| Compound | Space group | System | Functional | Remark | Result |
|---|---|---|---|---|---|
| Pb₃TiSn₂O₉ | P3m1 | substitutional indium impurity at the lead site (site 3 of 3), substitution level 1/6 | TASK | - | calculated HOMO-LUMO gap 1.009 eV |
| Sr2Zn2As3 | C2/m | Al substituting for Zn (site 1 of 2), 1 in 12 | PBEsol | - | calculated HOMO-LUMO gap 0.000 eV |
| stannite-type Cu₂HgGeS₄ | - | substitutional zinc impurity at the copper site, substitution level 1/8 | r2SCAN+rVV10+SOC | - | calculated HOMO-LUMO gap 0.000 eV |
| NbAs | I4₁md | - | r2SCAN-L | - | calculated HOMO-LUMO gap 0.000 eV |
| chalcopyrite CdSnAs2 | I-42d | Cu substituting for Sn, 1 in 8 | r2SCAN | - | calculated HOMO-LUMO gap 0.000 eV |
| BaZrO3 | I4/mcm | Re substituting for Zr, 1 in 6 | HSE06 | - | calculated HOMO-LUMO gap 1.666 eV; total spin magnetic moment of the cell 3 μB; max. atomic spin moment m_s 2.491 μB |
| ferroelectric LiTaO₃ | R3c | substitutional nickel impurity at the tantalum site, substitution level 1/8 | HSE06 | - | calculated HOMO-LUMO gap 0.000 eV; total spin magnetic moment of the cell 1 μB; max. atomic spin moment m_s 0.501 μB |
| In₃AlAs₃Sb | Pmm2 | neutral aluminum-on-antimony antisite defect, 32-site supercell | r2SCAN+D4 | doubtful: the moment doesn't fit the electron count, so bands are partly filled on this k-mesh | calculated HOMO-LUMO gap 0.000 eV |
| wolframite-type GaTaO4 | P2/c | Ni substituting for Ga, 12.5% Ni | DD-r2SCANH | - | calculated HOMO-LUMO gap 2.827 eV; total spin magnetic moment of the cell 3 μB; max. atomic spin moment m_s 2.250 μB |
| C40 WSi₂ | - | substitutional titanium impurity at the silicon site, substitution level 1/18 | mBEEF | - | calculated HOMO-LUMO gap 0.000 eV |
| SrPdF₅ | C2/c | substitutional gold impurity at the palladium site, 25% Au-doped | HSE06 | - | calculated HOMO-LUMO gap 1.071 eV |
| ST12 Ge | - | substitutional gold impurity (site 1 of 2), substitution level 1/48 | r2SCAN | - | calculated HOMO-LUMO gap 0.000 eV |
| P₂S₇ | P-1 | neutral missing phosphorus atom (site 1 of 2), 36-site supercell | LDA | - | calculated HOMO-LUMO gap 0.290 eV |
| Cu₂ZnGeTe₄ | I-4 | substitutional gallium impurity at the zinc site, substitution level 1/4 | N12 | - | calculated HOMO-LUMO gap 0.000 eV |
| Sr₂SnO₄ | P4₂/ncm | substitutional germanium impurity at the oxygen site (site 1 of 3), substitution level 1/16 | PBEsol | - | calculated HOMO-LUMO gap 0.000 eV |
| ZrVO₄ | P2/c | - | PBE0 | - | calculated HOMO-LUMO gap 3.150 eV; max. atomic spin moment m_s 0.833 μB |
| Sb4Se3 | R-3m | neutral Sb interstitial, 28-atom cell | HSE06+D3(BJ) | - | calculated HOMO-LUMO gap 0.000 eV |
| TaS₄ | C2/c | substitutional antimony impurity at the sulfur site (site 4 of 4), 6.25% Sb-doped | TM | - | calculated HOMO-LUMO gap 0.000 eV |
| MgVO₃ | Cmcm | substitutional bismuth impurity at the magnesium site, substitution level 1/6 | PBE0 | - | calculated HOMO-LUMO gap 2.338 eV; total spin magnetic moment of the cell 7 μB; max. atomic spin moment m_s 0.808 μB |
| wolframite-type MgMoO₄ | - | substitutional tin impurity at the magnesium site, substitution level 1/4 | DD-RSH-CAM | doubtful: the k-mesh, or the interpolation on it, may be too coarse | calculated HOMO-LUMO gap 0.416 eV |
| Ga₃AlN₃P | R3m | substitutional arsenic impurity at the nitrogen site, substitution level 1/12 | HSE06 | - | calculated HOMO-LUMO gap 0.450 eV |
| In₃Ga₂AlAs₆ | Pmm2 | substitutional germanium impurity at the gallium site, substitution level 1/4 | LDA | - | calculated HOMO-LUMO gap 0.000 eV |
| Hf₂ZrS₂Se₄ | P-3m1 | substitutional tantalum impurity at the zirconium site, substitution level 1/4 | RS-DDH | - | calculated HOMO-LUMO gap 0.000 eV |
| In₃AlAs₂Sb₂ | P1 | neutral antimony-on-indium antisite defect (site 2 of 3), 32-site supercell | HSE06 | - | calculated HOMO-LUMO gap 0.199 eV |
| Ba₂FeTaO₆ | Fm-3m | substitutional manganese impurity at the iron site, substitution level 1/4 | HSE06 | not the ground state | calculated HOMO-LUMO gap 0.000 eV; total spin magnetic moment of the cell 19 μB; max. atomic spin moment m_s 4.221 μB |
| In4GaAl3N8 | P3m1 | Sn substituting for Al (site 3 of 3), 1 in 9 | PBEsol | - | calculated HOMO-LUMO gap 0.000 eV |
| InGa₅Sb₆ | P1 | neutral gallium-on-antimony antisite defect (site 3 of 6), 24-site supercell | HSE06 | - | calculated HOMO-LUMO gap 0.000 eV |
| Ga6AlN7 | R3m | Si substituting for N (site 1 of 7), 14.3% Si | HSE06 | - | calculated HOMO-LUMO gap 0.000 eV |
| Ba2BiTaO6 | R-3 | Ir substituting for Ta, 1 in 4 | MN15 | - | calculated HOMO-LUMO gap 2.908 eV; total spin magnetic moment of the cell 2 μB; max. atomic spin moment m_s 1.338 μB |
| CuSiO3 | Pmma | - | HSE06 | not the ground state | calculated HOMO-LUMO gap 3.801 eV; max. atomic spin moment m_s 0.777 μB |
| NaMnO4 | P21/c | Cr substituting for Mn, 1 in 4 | PBEsol | - | calculated HOMO-LUMO gap 0.108 eV |
| pyrochlore In₂Si₂O₇ | - | substitutional cobalt impurity at the silicon site, substitution level 1/8 | HISS | - | calculated HOMO-LUMO gap 3.610 eV; total spin magnetic moment of the cell 1 μB; max. atomic spin moment m_s 1.038 μB |